Crystal	Space group	Case	Method	Result
monoclinic NaLiTiCrSe4	P2/m, #10	superlattice with a 1 + 1 repeat	DFT-r2SCAN	volume 20.0 Å³ per atom
tetragonal Y2RuZnB	P4/mmm, #123	-	DFT-r2SCAN	density 5.860 g/cm³; mean distance to the nearest neighbour 2.437 Å; lattice constant a 5.077 Å; lattice constant c 3.904 Å; mean distance from B to its 2 nearest neighbours 1.952 Å
LaNb2Si2C	P4/mmm	-	DFT-r2SCAN	density of states within about 0.4 eV of the Fermi level 0.531 states/eV per atom
cubic Y3ZnN	Pm-3m, #221	-	DFT-PBEsol	highest zone-centre vibration of the computed cell 403.0 cm⁻¹; Poisson's ratio (Hill average) 0.215; longitudinal speed of sound in a polycrystal 5.599 km/s; transverse speed of sound in a polycrystal 3.373 km/s; elastic Debye temperature 402.8 K
BaSrGa6Al2	Pmn21	2 + 2 superlattice	DFT-PBEsol	density of states within about 0.4 eV of the Fermi level 0.278 states/eV per atom
antiperovskite Sr3SnO	-	-	DFT-PBEsol	volume 26.4 Å³ per atom
Ti4CN	Pmma	2 + 2 superlattice	DFT-r2SCAN	mean distance from C to its 6 nearest neighbours 2.096 Å
monoclinic MnCoFe6Pd2Ni2	Pm, #6	superlattice with a 2 + 2 repeat	PET-OMat-S (machine-learned potential)	formation energy 0.03 eV per atom